Task: estimate the r2SCAN result for interstitial palladium (Pd(i)) in hafnium zirconate (P-1, #2) (an ordered alloy).
Answer: Bader charge on Pd for defect charge state q = +3 1.06 e, Bader charge on Pd for defect charge state q = +2 0.78 e, Bader charge on Pd for defect charge state q = +1 0.45 e, Bader charge on Pd for defect charge state q = 0 0.05 e, Bader charge on Pd for defect charge state q = -2 -0.60 e and Bader charge on Pd for defect charge state q = -3 -0.72 e

Task: estimate the r2SCAN result for a palladium-for-lead substitution (PdPb) in tetragonal perovskite lead(II) titanate.
Answer: Bader charge on Pd for defect charge state q = 0 0.83 e and Bader charge on Pd for defect charge state q = -2 0.18 e